Compound, Symmetry, Case, Theory, Remark, Result
reaction Al(N(CH3)2)2(dmap)* → Al(N(CH3)2)2* + dmap* on Al-terminated NiAl(100), -, dmap: 1-dimethylamino-2-propoxide, r2SCAN+rVV10//rev-vdW-DF2, the same calculation in rev-vdW-DF2 missed its lab check, activation energy from the adsorbed reactant 0.49 eV; transition-state energy referenced to the vapor-phase reactant -3.06 eV
diamond (carbon), -, "substitutional palladium (Pd_C), charge 0, spin 1, about C3v symmetry", r2SCAN on HSE06 geometries, -, total carbon spin population 1.51 electrons; total palladium spin population 0.49 electrons
"a 2-atom Pd cluster on bare cubic TaN(100), distorted", -, lowest flat-lying form, GGA-PBEsol, "a soft, vacancy-free slab, unlike the real crystal", "shortest intracluster Pd–Pd distance 2.71 Å; nearest-neighbour distance to surface N 2.03 Å; net Bader charge of the cluster -0.65 e; μ_spin(cluster), Hirshfeld 0.0 μB; cluster–support adhesion energy, E_adh (gas-phase cluster fixed in the adsorbed geometry as reference, positive for binding) 5.91 eV"
aqueous-phase Si–O bond cleavage of Si(NH2)3–OSiH3 (silicon oxynitride cluster) involving two HF, -, "3 further explicit waters, etchant at 1 mol/L, its parts already together, associative path", ωB97M-V/C-PCM//B3LYP-D4, this method missed its lab check, "ΔG(INT3, adduct) vs. separated reactants at 25 °C -93.1 kJ mol⁻¹; ΔG(TS4) vs. separated reactants (Si–O cleavage, 25 °C) -23.2 kJ mol⁻¹; Gibbs energy ΔG of the post-reactive complex relative to the reactants at infinite separation (25 °C) -78.1 kJ mol⁻¹"
Pd3Be, "Cmcm, #63", -, RPBE, not checked against measurements, square of the intraband plasma energy along the a axis 33.1 eV²; squared Drude plasma frequency (ħω_p)² along b 23.7 eV²; square of the intraband plasma energy along the c axis 18.6 eV²
"thermal ALD of CuAl2 on Al-terminated θ-CuAl2(001) from [Cu(Me-amd)]2, then AlH(CH3)2", -, "doses: 10 Pa for 2 s then 100 Pa for 10 s, with 5 s purges, Me-amd: N,N'-dimethylacetamidinate", a mean-field microkinetic model on rev-vdW-DF2 (worse than guessing on published processes), "this model missed its lab check; growth from the precursor alone may be false; the precursor already loosens a ligand as it lands; the model has no sink for the precursor's carbon, so any that stays limits growth; saturation is unsure, as dense layers rebuild the surface; the cycles deposit an excess of the co-reactant's metal, off the film's composition, with solid AlN favoured; the co-reactant alone keeps depositing its own metal; not yet steady", net growth per cycle (GPC) of Al at 300 °C 90000 atoms/nm²; net growth per cycle (GPC) of Cu at 300 °C 2.0 atoms/nm²
α-cristobalite SiO2(101) with 4.9 single silanols per nm², -, "reaction O-Hf(C5H5)(NMe2)2* + O → O-HfO(C5H5)(NMe2)* + NMe2 (ligand's substitution by a radical; following O-H* + HfCp(NMe2)3 → O-Hf(C5H5)(NMe2)2* + HNMe2; the grafted Hf is bonded to one O of the surface), 1.63 nm² cell", HSE06-D3(BJ)//r2SCAN+rVV10, -, "calculated initial band gap Eg of the thin slab with its surface states 5.06 eV; E_HOMO (slab, vs. vacuum, before reaction) -5.92 eV; vacuum-aligned lowest empty level of the slab before the surface reaction -0.86 eV; calculated thin-slab band gap with surface states for the product surface after any gaseous product has desorbed 2.18 eV; post-reaction HOMO level of the slab relative to E_vac (any gaseous by-product removed) -6.40 eV; lowest unoccupied energy level of the product slab with respect to vacuum, without any gaseous by-product -4.22 eV"
corundum-type gallia, -, "oxygen-site sulfur (S_O), neutral, 1e20 defects/cm³", PBEsol (partly with r2SCAN force constants) + T-matrix and Boltzmann transport, the same calculation in r2SCAN missed its lab check, phonon thermal conductivity normal to the c-axis at 300 K 13.5 W/mK; lattice contribution to the thermal conductivity in the c direction at 300 K 14.1 W/mK
adsorbate-free (-111) face of monoclinic-phase HfO2, -, "band of the Hf-F stretch of F bonded to Hf and Mo (mixed with the Mo-F stretch of F bonded to Hf and Mo; the 2nd highest in wavenumber of 3 such; one mode per cell) at the reacting site after the step MoF6 → MoF5* + F*, 1.3 nm² cell", rev-vdW-DF2, "other bonds also changed, which the equation doesn't show; the product may have lower forms", average length of the stretching bonds 2.127 Å
Si(001)-(2×1):H at an in-plane strain of +1.5%, -, "neutral Te atom on Si's site, 2.44 nm² cell", rev-vdW-DF2//r2SCAN+rVV10, r2SCAN+rVV10 missed its lab check; includes a rearrangement of the surface, "E_seg(9→3), site below a dimer row, negative = favourable -0.17 eV"
Ge(100)-p(2×2) with tilted dimers and no adsorbates, -, "reaction ZnEt* → Zn* + Et* (further dissociation; following ZnEt2 → ZnEt* + Et*; the grafted Zn is bonded to one Ge of the surface), 1.28 nm² cell", rev-vdW-DF2//r2SCAN+rVV10, not checked against measurements, reaction energy (ΔE_rxn) -0.43 eV
wurtzite gallium(III) nitride, -, "boron–boron defect pair (B_Ga–B_Ga), charge +1, C1 symmetry", RPBE at r2SCAN's lattice, further local modes may be missing, "avg. B–N separation (3 N neighbours, B of the defect nearer to its closest N) 1.522 Å; average B–N bond length (3 bonds) for the defect B atom farther from its nearest N 1.623 Å"
splitting of surface-bound Si2H6 into adsorbed SiH3SiH2 and one hydrogen adatom on the silicon-terminated (10-12) face of TaSi2 precovered with 15.7 fluorine atoms per square nanometer, -, 1.53 nm² cell, RPBE//rev-vdW-DF2, the layer has a lower arrangement that the search missed; the surface itself rearranges; counts from the reactant's rearranged layer; the search may have missed a lower arrangement of the layer; may include a further rebuilding of the surface, transition-state energy referenced to the vapor-phase reactant 1.25 eV
α-Al2O3, R-3c, "Ir on Al's site, charge -2, spin 1, about C3 symmetry, nucleus: Ir with 6 O at 2.13 to 2.32 Å, part of the defect and with the most spin", PBEsol on HSE06 geometries, "transition-metal guests' couplings missed their lab check; this charge is never the stable one; the orbital term is left out, and may be large; the isotropic part lacks core polarization", anisotropic ¹⁹³Ir hyperfine constant b (A∥ = a + 2b) -2.50 MHz
a-GaZnO (Ga:Zn = 2:1), -, "O atom (neighbours Ga at 1.83 Å (which has 4 O), Ga at 1.87 Å (4 O), Ga at 2.04 Å (5 O)), defect-free, quenched sample 1, 1 eV broadening, energy scale calibrated to ZnO's measured peak", r2SCAN with a full core hole, such values missed their lab check; a learned potential made the glass, "onset energy of the oxygen K-edge NEXAFS spectrum at the 0.25 Mb level 532.32 eV; O K-edge XAS intensity-weighted average energy (IWAE, 528–548 eV) 539.12 eV; oxygen K-edge absorption peak energy (1st of 2 peaks) 534.2 eV; position of the 2nd of 2 oxygen K-edge absorption peaks 538.0 eV"
five-coordinate site of α-AlF3(01-12), -, "ligand transfer F* + AlH(CH3)2 → H* + AlF(CH3)2, which hands H to a top Al atom (originally bonded to 5 F), 1.92 nm² cell", rev-vdW-DF2//r2SCAN+rVV10, not checked against measurements, "adsorption energy before reaction (negative if bound) -2.27 eV; reaction energy from the separated reactants to the separated products 0.25 eV; reaction energy with products still adsorbed, relative to the separated reactants -1.92 eV; product desorption energy 2.17 eV"
"initially bare TiN(100), with N replaced by 2 O at 8.4 per nm²", -, "recoil ejection of TiO from the surface, kick along the outward normal to the group TiO as a whole with ligands that it shared with its neighbours, which has 1 Ti-N, 3 Ti-O and 2 O-Ti bonds to the surface and whose Ti lies 2.55 Å below the highest atom, 0.71 nm² cell at 0 K", r2SCAN+rVV10 on r2SCAN geometries, not checked against measurements, energy required to fully detach neutral TiO without re-optimisation of either fragment 12.34 eV
amorphous phase of In-Ga-Zn-O with 10:1:1 cation stoichiometry, -, "In atom (bonded to 5 O at 2.03 to 2.31 Å), defect-free, quenched sample 6", r2SCAN meta-GGA, "such values missed their lab check, which had only other elements; a learned potential made the glass", quadrupole coupling constant C_Q of ¹¹⁵In -162 MHz; quadrupolar asymmetry parameter ηQ 0.76
single interstitial Li atom in a-HfAl2O5, -, Fermi level at mid-gap, HSE06 on r2SCAN geometries, not checked against measurements; a learned potential made the glass, preferred charge state 1 e
W_Ga with added H near the a-Al2O3/a-InGaZnO4 interface, -, 2.6 Å into the amorphous InGaZnO4 from interface 2, HISS, one site in one model; includes a wider rearrangement of the stack; an unsure charge correction; its depth differs with its charge; not checked against measurements, "reaction energy of passivation with H2 as the atomic reservoir, EF at midgap of amorphous InGaZnO4 (negative if exothermic) -2.51 eV"
first transition state in the aqueous oxidation of the Si-Si bond of Si(SiH3)2F-SiH3 (a cluster model of silicon) by H2O2 with F⁻, -, "3 further explicit waters, etchant at 1 mol/L, its parts already together, multistep oxidation; at this point: Si-O forms and H transfer", ωB97M-V/SMD//B3LYP-D4, -, Si(central)–Si(leaving) Wiberg index 0.95; IAO net charge q(Si) of the central atom 0.55 e; IAO partial charge of the leaving silicon atom 0.37 e; Wiberg bond index of the forming Si–O bond 0.27
zinc blende indium(III) phosphide, "F-43m, #216", "indium-on-phosphorus antisite defect (In_P), net spin 0 μB at charge +4 and 1 μB at charge +3", HISS, one charge is never the lowest (negative U); such values missed their lab check, "vertical luminescence energy for conduction-band electron capture, initial defect charge +4 0.71 eV; vertical absorption energy for exciting a valence band electron to the defect at charge +4 1.02 eV"
vacuum-separated Hf0.5Zr0.5O2 (100) slab containing 6 cation planes and constructed from the non-centrosymmetric orthorhombic structure (space group Pca2_1), -, "polar axis c, Hf and Zr in alternate planes, 1×2 cell, bare, doped with 1 La for Hf and 1 F for O per 51 Å² cell, dopants in the outermost cation layer at the face with the lower vacuum level before doping", LDA on r2SCAN+rVV10 geometries, the same calculation in r2SCAN+rVV10 missed its lab check; the doped film is only metastable, E_seg(La) relative to mid-slab sites (negative if the segregated site is preferred) -2.081 eV per La
ordered Ga0.75Al0.25P, "P-43m, #215", "gallium-site lithium (Li_Ga), an ordered alloy", r2SCAN with HSE06 band edges, such peaks were too low in GaN, emission maximum assuming radiative electron capture by a center of charge -1 1.36 eV
a-GaZnO (Ga:Zn = 1:5), -, "O atom (bonded to 1 Ga and 2 Zn at 1.82 to 1.96 Å) (the lower in coupling of 2 such), defect-free, quenched sample 7", HSE06 on r2SCAN geometries, such values missed their lab check; a learned potential made the glass, ¹⁷O NMR quadrupolar coupling parameter C_Q 5.20 MHz
WO(C6H6)(ads) → WO(ads) + C6H6(ads) on W(110), -, -, r2SCAN+rVV10//rev-vdW-DF2, "this method puts whole depositions too far uphill; an adsorbate's ring lies on the surface, and has nearly left its metal", reaction energy with each species adsorbed separately 0.59 eV
an extra Pd atom in amorphous Ni55W45, -, "relaxed from the largest voids, mean over sites", RPBE on r2SCAN geometries, not checked against measurements; a learned potential made the glass; other atoms move most in some hops, E_sol at the TS of the minimum-barrier hop (vs. bulk Pd) 2.21 eV
amorphous phase of In-Ga-Zn-O with 2:1:1 cation stoichiometry, -, "H atom (of a hydroxyl; nearest O at 0.977 and 1.73 Å; its O has Ga at 1.91 Å (which has 5 O), Zn at 2.15 Å (4 O)) at interstitial H (charge -1; as a hydroxyl; nearest metals Ga at 2.4 Å, In at 2.5 Å, Ga at 2.7 Å, Zn at 2.7 Å and In at 2.7 Å)", LAK on r2SCAN geometries, "such values missed their lab check, which had only other elements; a learned potential made the glass; metals trap two of the electrons, and in HSE06 such forms are almost never as stable as charge +1; includes a lasting rearrangement of the glass", ²H quadrupole coupling constant C_Q 0.239 MHz; quadrupolar asymmetry parameter ηQ 0.07
4H-carborundum, -, "carbon–magnesium defect pair (C_Si–Mg_Si), on the quasi-cubic site of Si and the quasi-cubic site of Si, net spin 1 μB at charge -1 and 0 μB at charge -2", r2SCAN meta-GGA, such energies were too low in their lab check, "vertical luminescence energy for conduction-band electron capture, initial defect charge -1 1.01 eV; vertical photoionisation energy for electron release from charge state -2 1.74 eV; vertical luminescence energy for valence-band hole capture, initial defect charge -2 0.87 eV; vertical absorption energy for exciting a valence band electron to the defect at charge -1 1.60 eV"
baddeleyite (zirconium oxide), -, "silicon–tantalum defect pair (Si_Zr–Ta_Zr), charge +1, C1 symmetry", HSE06 at r2SCAN's lattice, -, "interatomic distance d_Si–O from the defect Si, averaged over 3 adjacent O atoms 1.657 Å"
a-InGaO (In:Ga = 1:2), -, "Ga atom (bonded to 5 O; to 4 O without the defect; 2.97 Å from the defect) at an O vacancy with one H 3.6 Å away (charge -1; as H on metal; the missing O was bonded to 1 In and 2 Ga; the metals nearest to the vacant site are In at 1.5 Å, Ga at 1.7 Å, In at 2.5 Å, Ga at 3.0 Å and Ga at 3.3 Å)", r2SCAN meta-GGA, "such values missed their lab check; a learned potential made the glass; metals trap two of the electrons, and in HSE06 such forms are almost never as stable as charge +1", ⁷¹Ga quadrupole coupling constant (C_Q) -20.6 MHz; quadrupolar asymmetry parameter ηQ 0.66
WN, Pm-3m, C trapped at a vacancy of W, PBEsol on rescaled r2SCAN geometries, not checked against measurements, log₁₀ cv for 50% C trapping at 100 °C (cv in vacancies per host atom) -14.4; log₁₀ cv for 50% C trapping at 400 °C (cv in vacancies per host atom) -8.4; log₁₀ cv for 50% C trapping at 800 °C (cv in vacancies per host atom) -5.7